DFT results

formula; symmetry; system; theory; result
CsLa(SO4)2; P21/c; (100) surface, ending in Cs over 2 O; r²SCAN; E_surf 0.23 J/m2
molybdenite (MoS2); No. 194; Se-Re pair (Se_S–Re_Mo); HSE; "μ_spin(q = +1) 0 Bohr magnetons; μ_spin(q = 0) 1 Bohr magnetons; μ_spin(q = -1) 0 Bohr magnetons"